Computed values

Crystal  Case  Theory  Remark  Result
ZB InP  C(i) migration, path: the lowest for long-range travel, charge +2  r²SCAN  -  activation barrier for hopping 1.17 eV
RuCp2 adsorbed on GaN(0001), with three Cl for every four top Ga atoms  coverage 0.95 per nm², intact  rev-vdW-DF2//r²SCAN+rVV10  not checked against measurements; the gap nearly closes, so it's sensitive to the cell and method; the slab has an unscreened polarization field  ΔE_ads (negative means binding) -0.42 eV